Compound & System & Method & Remark & NQCC C_Q for ¹⁷O [MHz] & Asymmetry η$_Q$ of the quadrupole coupling tensor \\
\hline
InGaZnO$_4$ quenched into the amorphous state at 270 K ps⁻¹ & O atom (bonded to 1 In, 1 Ga and 2 Zn; 3.22 Å from the defect) at interstitial H (charge -1; as H on metal; nearest metals Zn at 1.7 Å, Zn at 1.7 Å, Zn at 2.4 Å, Zn at 2.5 Å and Zn at 3.0 Å) & r2SCAN meta-GGA & such values missed their lab check; a learned potential made the glass; usually not the lowest form at this charge; the sign means little, as η is near 1 & 3.23 & 0.95 \\